DFT results

Q: What does DFT (LDA) give for a (0001) slab of NiFe₃ (space group R-3m, #166) (4.8 Å film) (remark: doubtful: it includes the strain energy of another functional's geometry)?
A: The E_surf is 3.37 J/m^2.

Q: What does r²SCAN+SOC give for a (100) slab of NiBaGe (space group Pnma, #62) (11.7 Å film)?
A: The E_surf is 0.75 J/m^2.

Q: What does DFT (PBEsol) give for a (100) slab of AgLaO (space group P4/nmm, #129) (8.0 Å film)?
A: The E_surf is 0.73 J/m^2.

Q: What does MACE-MPA-0 (machine-learned potential) give for a (001) slab of Ni₂RhNb (space group Pmmn, #59) (4.6 Å film)?
A: The E_surf is 2.35 J/m^2.